{"compound": "clean Ti(0001)", "system": "O atom (bonded to 3 Ti of the surface; one of 2 alike) of reacted RuO4 (split into ORu (on Ti) and 3 × O (on Ti)), adsorbate coverage of 0.84 per nm²", "method": "r2SCAN+rVV10", "remark": "other products may be lower", "smallest r(O–Ti) to a substrate atom [Å]": 1.91, "longest adsorbate–surface O–Ti bond [Å]": 1.93, "vertical offset Δz from the highest non-H atom of the pre-adsorption surface [Å]": 1.1}
{"compound": "hydroxylated anatase TiO2(001), with 4.7 terminal OH per nm²", "system": "surface O atom (bonded to 2 Ti, and to Si of the adsorbate; 0.7 Å below the adsorbate-free surface's top heavy atom) beside intact adsorbed SiCl4, coverage 0.78 per nm²", "method": "r2SCAN+rVV10", "remark": "the real surface's full reconstruction is left out", "smallest bond length d(O–Ti) [Å]": 2.05, "O-Ti bond length (max) [Å]": 2.14, "O–Si(ads) bond length [Å]": 1.65}